## monoclinic manganese cobalt silicide (MnCoSi) (Cm)
DFT (PBEsol) results
remark: not the ground state; doubtful
mean bond length between the Co site and its 8 nearest neighbours: 2.408 Å